First-principles data

NASICON Na₄Hf₂Si₃O₁₂ by r2SCAN -> net magnetization 0.00 Bohr magnetons per atom
tetragonal GdWGe (space group P4/nmm, #129) by r2SCAN -> net magnetization 2.52 Bohr magnetons per atom
orthorhombic Cu₈As (space group Cmcm, #63) by r2SCAN -> net magnetization 0.00 Bohr magnetons per atom
tetragonal Ra₂CuScO₄ (space group P4/mmm, #123) by r2SCAN -> net magnetization 0.00 Bohr magnetons per atom